DFT results

(101) surface of α-cristobalite SiO₂ with 4.9 chlorine atoms per square nanometer, etch step (*O)3SiCl + HF(g) + H2O(g) → (*O)2SiClF + *OH + H2O(g) (HF breaking the Si-O back bond, with H2O as the proton's relay), 1.63 nm² slab model / HSE06-D3(BJ)//r2SCAN+rVV10 / vacuum-aligned lowest unoccupied level of the product slab, free of gaseous products: -1.46 eV
Ge(111) with a single hydrogen atom chemisorbed on each first-layer germanium atom, etch step (*Ge)GeH2(OH) → *GeH + GeH(OH)(g) (GeH(OH) leaving), 1.25 nm² slab model / HSE06-D3(BJ)//r2SCAN+rVV10 (remark: its k-points omit Γ, so the gap may be too wide) / vacuum-aligned lowest unoccupied level of the product slab, free of gaseous products: -3.06 eV
H/Si(100)-(2×1) with one H at each end of every dimer, reaction Si-H* + Al(NMe2)3 → Si-Al(NMe2)2* + HNMe2 (ligand exchange on a hydrogen-ended surface), lateral cell size 1.18 nm² / HSE06-D3(BJ)//r2SCAN+rVV10 (remark: its k-points omit Γ, so the gap may be too wide) / lowest unoccupied energy level of the product slab with respect to vacuum, without any gaseous by-product: -3.05 eV